A Ga atom (with a share of the trapped electrons; neighbours O at 1.86, 1.88 and 1.93 Å; nearest metal Zn at 2.65 Å; 1.47 Å from the defect) at an O vacancy (charge 0; the missing O was bonded to 1 Ga and 2 Zn; nearest metals Ga at 1.5 Å, Zn at 1.7 Å, Zn at 1.7 Å, Zn at 3.4 Å and Zn at 3.4 Å) in amorphous InGaZnO_x (In/Ga/Zn molar ratio 1/1/4) was studied in LAK on r2SCAN geometries (remark: such values missed their lab check; a learned potential made the glass), where its C_Q (e²qQ/h) of ⁷¹Ga equals -13.0 MHz and its η (EFG) equals 0.66.
Interstitial Ni in α-Al2O3 (space group R-3c) (in its lowest form at each charge) was studied in r2SCAN (remark: not checked against measurements), where its relaxation volume at charge +1, Fermi level at the top of the valence band equals 10.7 Å^3 and its relaxation volume for q = +1, EF at the CBM equals 18.7 Å^3.
Within rev-vdW-DF2//r2SCAN+rVV10, the reaction Si2H6(g) → Si2H5* + H* (dissociative adsorption) at two neighbouring rebonded atoms at a step's foot (bare Ge and bare Ge) on otherwise H-covered Si(001)-2×1 with rebonded SB steps (4.73 nm² cell) (remark: not checked against measurements) is found to have a binding energy before reaction (negative if bound) of -0.61 eV and an E_rxn (product vs. separated reactants) of -1.95 eV.
Si-H bond oxidation by H2O2 in water (SiGe cluster model SiH(GeH3)2-H) (3 further explicit waters, etchant at 1 mol/L, multistep oxidation) was studied in LC-ωPBE-D3(BJ)/SMD//B3LYP-D4 (remark: this method missed its lab check; in ωB97M-V/SMD it lies below a neighboring minimum, so is no barrier from that side), where its relative Gibbs free energy of TS1 (Si-O bond forming and 2 H transfers, 25 °C, separated reactants set to zero) equals 107.3 kJ/mol.
neutral Si–O bond hydrolysis in SiF3–OSi(OH)2F (SiO2 cluster model) in water (3 further explicit waters, in pure water, an alternative to the lowest path found, associative path) was studied in ωB97M-V/C-PCM//B3LYP-D4 (remark: this method missed its lab check), where its maximum Gibbs energy rise from the reactants or any minimum to a later transition state at 25 °C equals 34.5 kJ/mol.
A C atom (in CH3AlCl; bonded to 3 H and Al) of reacted AlMe2Cl (split into CH3AlCl (on Mo and O) and CH3 (on Mo)) on Mo(110) with one threefold-site O atom per two top-layer Mo atoms (2×1 periodicity) (coverage 0.89 per nm²) was studied in r2SCAN+rVV10 (remark: other products may be lower), where its length of the C–H bond equals 1.09 Å, its length of the C–Al bond equals 1.92 Å and its height z (z = 0 at the top heavy atom of the adsorbate-free surface) equals 3.0 Å.
The etch step (*Si)3SiH + H2(g) → (*Si)2SiH2 + *SiH (H2 breaking the Si-Si back bond) on Si(111) with one H bonded to every outermost Si atom (1.15 nm² cell) was studied in r2SCAN+rVV10, where its Si-H distance at the transition state (a bond that the reaction forms, shorter of two) equals 1.69 Å, its Si-H distance at the transition state (a bond that the reaction forms, longer of two) equals 1.84 Å, its r‡(H-H), bond cleaved in the reaction equals 1.05 Å, its r‡(Si-Si), bond cleaved in the reaction equals 2.86 Å and its minimum possible magnitude of the TS imaginary frequency equals 1319 cm-1.
the gas-phase dissociation ZnMeEt → ZnMe + C2H5 was studied in B2GP-PLYP-D3(BJ)//ωB97X-D3(BJ) (remark: not checked against measurements), where its bond dissociation energy D_0 equals 2.82 eV.
An inhibitor layer of trimethoxy(propyl)silane (bound by Si(nPr)(OMe)3 → SiC6H15O3* + ½ H2) on clean (111) facet of Cu (1.48 nm² cell, 0.7 molecules per nm²) was studied in r2SCAN+rVV10 (remark: this layer may not form), where its mean d(C-Cu) of the bonds to the surface equals 2.03 Å, its mean d(O-Cu) of the bonds to the surface equals 2.19 Å, its mean Bader charge of the largest adsorbed fragment of a molecule equals -0.37 e and its change in surface dipole moment per simulation cell from the uninhibited surface (positive when its positive end faces outward) equals 0.89 e Å.
An O atom (bonded to 2 In and 2 Ga at 1.88 to 2.55 Å) in amorphous InGaZnO4 quenched at 270 K/ps (defect-free, quenched sample 3) was studied in LAK on r2SCAN geometries (remark: such values missed their lab check; a learned potential made the glass), where its nuclear quadrupole coupling constant C_Q of ¹⁷O equals 3.13 MHz.
Within r2SCAN-D4/SMD//B3LYP-D4, the acid-hydrolytic rupture of the Si–N linkage of SiF3-NHSiH3 (a molecular model of silicon nitride) by H3O⁺ in aqueous media (3 further explicit waters, etchant at 1 mol/L, associative path) (remark: this method missed its lab check; a structure keeps a stray imaginary mode; probably too high, as the hydronium must stay beside the bond) is found to have a relative Gibbs energy of the adduct INT2 (25 °C, separated reactants as zero) of 2.3 kJ/mol.
An isolated 0.75 nm thick (100) slab of AlRu (space group Pm-3m) (5 atomic layers, both faces Al-terminated, with 5.6 N atoms/nm² adsorbed in an ordered layer on the top face, 300 K, current along [011]) was studied in r2SCAN (remark: not checked against measurements; the adsorbed layer is unstable against desorbing as molecules), where its ballistic-limit G/W (chemical potential shift Δμ = -0.2 eV) equals 8.06 G₀/nm, its ballistic-limit G/W (chemical potential shift Δμ = -0.1 eV) equals 7.48 G₀/nm, its ballistic-limit G/W (chemical potential shift Δμ = +0.1 eV) equals 6.24 G₀/nm and its ballistic-limit G/W (chemical potential shift Δμ = +0.2 eV) equals 5.47 G₀/nm.